CaBi2MgCdI2Br10 (C2) (gap: G0W0, wavelength: 589, thickness: 500) was studied in r2SCAN with spin-orbit coupling, by independent particles and with the shift to G0W0's gap, at 589 nm, where its refractive index at 589 nm, if that lies below the direct gap with spin-orbit coupling equals 2.17 and its birefringence at 589 nm, if that lies below the direct gap with spin-orbit coupling equals 0.155.
Within r2SCAN with spin-orbit coupling, by independent particles and with the shift to HSE06's gap, at 589 nm, monoclinic Ac₄TeSeS₄ (P2/m) (gap: HSE06, wavelength: 589, thickness: 500) is found to have a refractive index at 589 nm, if that lies below the direct gap with spin-orbit coupling of 2.54 and a birefringence at 589 nm, if that lies below the direct gap with spin-orbit coupling of 0.038.